DFT results

HSE06 predicts that K4Li2AlGaP4 (space group I222) (at 6 GPa) has a calculated band gap of 2.72 eV. LDA predicts that Gd1 Ni1 O2 (space group P4/mmm, no. 123) has a DOS within ~0.2 eV of EF of 0.453 states/eV per atom, an average Fermi velocity of 3.418 10⁵ m/s, an electron spin polarization in an energy window around EF of -30.94 % and a largest single-site spin moment (m_max) of 6.805 Bohr magnetons. r2SCAN predicts that Pb2Hf2ZrO8 (space group C2/m) (at 5 GPa) has a lowest photon energy hν with α ≥ 10 μm⁻¹ of 4.276 eV, a R at 589 nm of 14.64 %, a refractive index at a wavelength of 589 nm of 2.239, an absorption index k at 589 nm of 0.000, a refractive index at a wavelength of 193 nm of 2.606 and an absorption index k at 193 nm of 1.329. r2SCAN predicts that Ni3 Sb2 (space group Ibam, no. 72) (+2% biaxial strain in the (001) plane) has an average volume per atom of 16.1 A^3/atom.